Simulation summary

Within r²SCAN, Ni on Ga's site in β-Ga2O3 (space group C2/m) (octahedral Ga site, charge -1, 2 unpaired electrons) is found to have a distance from Ni to O (the nearest O) of 2.00 Å, a stretching force constant between Ni and O (the nearest O) of 5.0 eV/Å², a distance from Ni to O (the 2nd to 3rd nearest O) of 2.04 Å, a stretching force constant between Ni and O (the 2nd to 3rd nearest O) of 4.0 eV/Å², a distance from Ni to O (the 4th nearest O) of 2.06 Å and a stretching force constant between Ni and O (the 4th nearest O) of 3.3 eV/Å².